Simulation summary

r2SCAN meta-GGA run on ZrAgAl2 (P4/mmm) finished: electrons per atom (filled shells, Zr 4d) = 3.4, band centre from the Fermi level (filled shells, Zr 4d) = -1.95 eV, electrons per atom (filled shells, Ag 4d) = 9.7, band centre from the Fermi level (filled shells, Ag 4d) = -5.36 eV, electrons per atom (filled shells, Al 3p) = 2.2, band centre from the Fermi level (filled shells, Al 3p) = -3.10 eV
r2SCAN+rVV10 run on Sb2XeF16 (#2) finished: electrons per atom (filled shells, F 2p) = 5.5, band centre from the valence band top (filled shells, F 2p) = -1.86 eV
r2SCAN meta-GGA run on Hg (P6/mmm) finished: electrons per atom (filled shells, Hg 5d) = 10, band centre from the Fermi level (filled shells, Hg 5d) = -6.89 eV
r2SCAN meta-GGA run on VCuAu2 (#123) finished: electrons per atom (filled shells, V 3d) = 3.9, band centre from the Fermi level (filled shells, V 3d) = -1.44 eV, electrons per atom (filled shells, Cu 3d) = 9.8, band centre from the Fermi level (filled shells, Cu 3d) = -2.50 eV, electrons per atom (filled shells, Au 5d) = 9.7, band centre from the Fermi level (filled shells, Au 5d) = -5.06 eV
r2SCAN meta-GGA run on barium tetraphosphate (#1) finished: electrons per atom (filled shells, Ba 5p) = 5.9, band centre from the valence band top (filled shells, Ba 5p) = -9.93 eV, electrons per atom (filled shells, P 3p) = 1.1, band centre from the valence band top (filled shells, P 3p) = -5.24 eV, electrons per atom (filled shells, O 2p) = 5.1, band centre from the valence band top (filled shells, O 2p) = -2.58 eV
r2SCAN meta-GGA run on Cu5InGe (#123) finished: electrons per atom (filled shells, Cu 3d) = 9.7, band centre from the Fermi level (filled shells, Cu 3d) = -3.28 eV, electrons per atom (filled shells, In 5s) = 1.3, band centre from the Fermi level (filled shells, In 5s) = -6.49 eV, electrons per atom (filled shells, In 5p) = 2.9, band centre from the Fermi level (filled shells, In 5p) = -3.49 eV
r2SCAN meta-GGA run on YWMnSi2 (#119) finished: electrons per atom (filled shells, Y 4d) = 2.2, band centre from the Fermi level (filled shells, Y 4d) = -2.88 eV, electrons per atom (filled shells, W 5d) = 5.3, band centre from the Fermi level (filled shells, W 5d) = -2.45 eV, electrons per atom (filled shells, Mn 3d) = 5.7, band centre from the Fermi level (filled shells, Mn 3d) = -2.53 eV
r2SCAN meta-GGA run on DyCo2In (#51) finished: electrons per atom (filled shells, In 5p) = 2.4, band centre from the Fermi level (filled shells, In 5p) = -2.77 eV